Relaxed structures from a DFT study of Ru(C2H5)Cp(CO)2 adsorbed on Ru(10-15) precovered with 8.9 O per nm²

They can include metastable forms and reference structures, such as a clean host or a free molecule. Learned potentials proposed many of the starting structures, and made any amorphous part.

A slab (O15Ru100), relaxed in rev-vdW-DF2 with the first 50 atoms held:
115
Lattice="14.2115 0 0 -6.4626 11.9131 0 0 0 27.5" pbc="T T F"
Ru 7.378 0.919 6
Ru 6.086 3.301 6
Ru 4.793 5.684 6
Ru 3.501 8.067 6
Ru 2.208 10.449 6
Ru 0.273 0.148 6.134
Ru -1.02 2.53 6.134
Ru -2.312 4.913 6.134
Ru -3.605 7.296 6.134
Ru -4.897 9.678 6.134
Ru 4.793 1.058 6.803
Ru 3.501 3.441 6.803
Ru 2.208 5.824 6.803
Ru 0.916 8.206 6.803
Ru -0.377 10.589 6.803
Ru 11.899 0.287 6.937
Ru 10.607 2.67 6.937
Ru 9.314 5.053 6.937
Ru 8.022 7.435 6.937
Ru 6.729 9.818 6.937
Ru 2.208 1.198 7.607
Ru 0.916 3.581 7.607
Ru -0.377 5.963 7.607
Ru -1.669 8.346 7.607
Ru -2.962 10.729 7.607
Ru 9.314 0.427 7.741
Ru 8.022 2.81 7.741
Ru 6.729 5.192 7.741
Ru 5.437 7.575 7.741
Ru 4.144 9.957 7.741
Ru -0.377 1.338 8.41
Ru -1.669 3.72 8.41
Ru -2.962 6.103 8.41
Ru -4.254 8.485 8.41
Ru -5.547 10.868 8.41
Ru 6.729 0.567 8.544
Ru 5.437 2.949 8.544
Ru 4.144 5.332 8.544
Ru 2.852 7.714 8.544
Ru 1.559 10.097 8.544
Ru 11.25 1.477 9.214
Ru 9.957 3.86 9.214
Ru 8.665 6.242 9.214
Ru 7.372 8.625 9.214
Ru 6.08 11.008 9.214
Ru 4.144 0.706 9.348
Ru 2.852 3.089 9.348
Ru 1.559 5.471 9.348
Ru 0.267 7.854 9.348
Ru -1.026 10.237 9.348
Ru 8.671 1.629 10.018
Ru 7.38 4.002 10.014
Ru 6.1 6.411 10.019
Ru 4.78 8.754 9.961
Ru 3.519 11.136 10.009
Ru 1.559 0.824 10.131
Ru 0.271 3.235 10.13
Ru -1.032 5.629 10.149
Ru -2.324 7.961 10.117
Ru -3.636 10.392 10.13
Ru 6.049 1.739 10.807
Ru 4.757 4.109 10.805
Ru 3.481 6.533 10.801
Ru 2.203 8.889 10.807
Ru 0.862 11.274 10.818
Ru 13.139 0.984 10.927
Ru 11.867 3.345 10.916
Ru 10.581 5.717 10.901
Ru 8.023 10.536 10.905
Ru 9.295 8.122 10.962
Ru 2.182 4.272 11.602
Ru -0.357 9.042 11.644
Ru 3.539 1.944 11.661
Ru 0.914 6.639 11.66
Ru 5.427 10.663 11.746
Ru -1.628 11.472 11.684
Ru 10.595 1.068 11.778
Ru 9.324 3.497 11.813
Ru 7.987 5.919 11.814
Ru 6.745 8.279 11.75
Ru -0.393 4.372 12.323
Ru 0.769 2.088 12.392
Ru -2.997 9.168 12.373
Ru 5.498 5.937 12.455
Ru -1.724 6.724 12.464
Ru 2.814 10.91 12.452
Ru -4.334 11.476 12.534
Ru 8.109 1.306 12.607
Ru 6.798 3.694 12.61
Ru 4.091 8.375 12.599
Ru 12.589 2.211 13.087
Ru 11.289 4.527 13.131
Ru 7.316 11.752 13.14
O 2.384 1.44 13.243
Ru 9.921 7 13.23
Ru 8.717 9.187 13.231
O 5.785 9.308 13.19
Ru 2.894 6.271 13.316
O -1.344 8.477 13.284
Ru 1.707 8.559 13.326
O -2.619 10.875 13.329
Ru 5.555 1.51 13.405
Ru 4.188 3.844 13.377
Ru 0.363 11.019 13.394
O 9.755 0.583 13.589
O 8.424 3.031 13.577
O 7.074 5.467 13.588
O -2.669 6.135 14.176
O -5.465 11.023 14.194
O 3.3 7.928 14.419
O 3.27 4.963 14.631
O 0.926 9.666 14.639
O 5.991 0.185 14.723
O 4.55 2.504 14.691
O 9.121 8.004 14.654
